{"compound": "rhombohedral ordered Sc0.5In0.5N", "space_group": "#166", "method": "SevenNet-0 (machine-learned potential)", "mean atomic volume [Å³/atom]": 12}